aqueous cleavage of the Si-O bond of Si(CH2SiH3)(OH)2-OSiH3 (a cluster model of a low-k film or a silane's monolayer) by H3PO4, 3 additional explicit H₂O, etchant at 1 mol L⁻¹, associative reaction path by r2SCAN-D4/SMD//B3LYP-D4 (remark: this method missed its lab check; the change with temperature is unreliable) => log10 of the reaction rate per bond in 1/s from the Eyring equation at 80 °C with 1 M etchant 0.1, log10 of the reaction rate per bond in 1/s from the Eyring equation at 160 °C with 1 M etchant 0.2
Si(OH)₃-N(SiH₃)₂ + NH₄⁺/HF₂⁻ reaction in water (Si–N cleavage, silicon nitride cluster model), 3 extra explicit H2O, [preassociated etchant] = 1 M, associative mechanism by ωB97M-V/C-PCM//B3LYP-D4 (remark: this method missed its lab check; the change with temperature is unreliable; ωB97M-V's Si-N barriers are far below those from measured etch rates) => log10 of the pseudo-first-order Eyring rate constant per bond in s⁻¹ at 80 °C and 1 mol/L preassociated etchant 1.5
the aqueous cleavage of the Si-O bond of SiH2(OSiH3)-OSiH3 (a cluster model of hydrogen silsesquioxane) by HF2⁻, 3 further explicit waters, etchant at 1 mol/L, associative path by ωB97M-V/C-PCM//B3LYP-D4 (remark: this method missed its lab check; the change with temperature is unreliable) => log10 of the reaction rate per bond in 1/s from the Eyring equation at 80 °C with 1 M etchant 4.4
aqueous oxidation of the Si-H bond of Si-H at a corner of a ten-atom cage cut from silicon and capped with H, as on a (111) face (a cluster model of silicon) by H2O2, 1 M etchant, +3 explicit H2O, multi-step oxidation by r2SCAN-D4/SMD//B3LYP-D4 (remark: this method missed its lab check; the change with temperature is unreliable) => log10 of the reaction rate per bond in 1/s from the Eyring equation at 80 °C with 1 M etchant -3.9
cleavage of the Si–N bond by HF in water for the Si(OH)₃-N(CH₃)₂ cluster model of SiCN, 3 additional explicit H₂O, etchant at 1 mol L⁻¹, associative reaction path by LC-ωPBE-D3(BJ)/SMD//B3LYP-D4 (remark: this method missed its lab check; the change with temperature is unreliable; ωB97M-V's Si-N barriers are far below those from measured etch rates) => log10 of the reaction rate per bond in 1/s from the Eyring equation at 80 °C with 1 M etchant 9.7
cleavage of the Ga–P bond by HBr in water for the Ga(OH)₂(H₂O)-PH₂ cluster model of GaP, pathway with the new ligand coordinating to the metal first, 3 additional explicit waters, preformed etchant complex at 1 mol/L by r2SCAN-D4/SMD//B3LYP-D4 (remark: this method missed its lab check; the change with temperature is unreliable; the metal has fewer neighbors than in many solids, so may react far more easily than its film; the metal may hold too few waters; ωB97M-V's barriers on metals are below measured ones) => log10 of the pseudo-first-order Eyring rate constant per bond in s⁻¹ at 80 °C and 1 mol/L preassociated etchant 4.5
aqueous oxidation of the Si-Si bond of SiH3-SiH3 (a cluster model of silicon) by H2O2, 1 M etchant, +3 explicit H2O, multi-step oxidation by ωB97M-V/C-PCM//B3LYP-D4 (remark: this method missed its lab check; the change with temperature is unreliable) => log10 of the reaction rate per bond in 1/s from the Eyring equation at 80 °C with 1 M etchant -10.0
aqueous reaction in which H₂O₂ oxidizes SiH₂F-H at its Si–H bond, 1 M etchant, +3 explicit H2O, multi-step oxidation by DLPNO-CCSD(T)/CBS//B3LYP-D4 plus ωB97M-V/SMD solvation (remark: this method missed its lab check; the change with temperature is unreliable) => log10 of the reaction rate per bond in 1/s from the Eyring equation at 80 °C with 1 M etchant -4.1